Simulation summary

CsIn3 in I-4m2
functional: r²SCAN
highest polar longitudinal frequency: 192 cm-1

CaCu₂O₄ in I4₁/a
functional: r²SCAN
highest polar longitudinal frequency: 691 cm-1

thallium dichromate in P1̄
functional: r²SCAN
highest polar longitudinal frequency: 1011 cm-1

MnB₂S₄O₁₆ in P2₁/c
functional: r2SCAN+U and HSE06
highest polar longitudinal frequency: 1412 cm-1

Ba₄Ga₄SnSe₁₂ in P4̄2₁c
functional: r2SCAN and r2SCAN+rVV10
highest polar longitudinal frequency: 286 cm-1

BaLaBS₄ in P2₁/m
functional: r²SCAN
highest polar longitudinal frequency: 652 cm-1

CaRh2O4 in Pnma
functional: r²SCAN
highest polar longitudinal frequency: 668 cm-1

indium(III) selenide in Cc
functional: r2SCAN and r2SCAN+rVV10
highest polar longitudinal frequency: 249 cm-1

K₂AuAsS₄ in P2₁/m
functional: r2SCAN and r2SCAN+rVV10
highest polar longitudinal frequency: 469 cm-1

CaYMo₂O₈ in I4̄
functional: r2SCAN+U and HSE06
highest polar longitudinal frequency: 887 cm-1

magnesium orthovanadate in Cmce
functional: r²SCAN
highest polar longitudinal frequency: 959 cm-1

Na₄NpO₅ in I4/m
functional: r2SCAN and HSE06
highest polar longitudinal frequency: 692 cm-1

CdSiAsP in I2₁2₁2₁
functional: r²SCAN
highest polar longitudinal frequency: 479 cm-1

Li₂PdP₂O₇ in Imma
functional: r²SCAN
highest polar longitudinal frequency: 1236 cm-1

Sr2SeO5 in I4mm
functional: r²SCAN
highest polar longitudinal frequency: 881 cm-1

Ga₂Al₂Sb₂O₉ in Pbam
functional: r²SCAN
highest polar longitudinal frequency: 905 cm-1

Ca2Si5N8 in Cc
functional: r²SCAN
highest polar longitudinal frequency: 1135 cm-1

K₅Te₃ in I4/m
functional: r2SCAN and r2SCAN+rVV10
highest polar longitudinal frequency: 159 cm-1

BaNi2(AsO4)2 in R-3
functional: r2SCAN+U and HSE06
highest polar longitudinal frequency: 908 cm-1

AgV2F12 in P-1
functional: r2SCAN+rVV10 and HSE06
highest polar longitudinal frequency: 825 cm-1

HgAl₂S₄ in Fd3̄m
functional: r²SCAN
highest polar longitudinal frequency: 453 cm-1

MgMnO₂ in R3̄m
functional: r2SCAN+U and HSE06
highest polar longitudinal frequency: 652 cm-1

MgZn3Se4 in P-43m
functional: r²SCAN
highest polar longitudinal frequency: 319 cm-1

Cu₃TaTe₂S₂ in Cmm2
functional: r²SCAN
highest polar longitudinal frequency: 413 cm-1